{"formula": "BaSrPbV2O8", "sg": "R3m", "xc": "GAM", "remark": "doubtful: the cell and its end members may not have kept one structure", "energy of mixing ΔE_mix (reference states: Ba2SrV2O8 and SrPb2V2O8, both in space group R-3m) [meV per atom]": -3.251}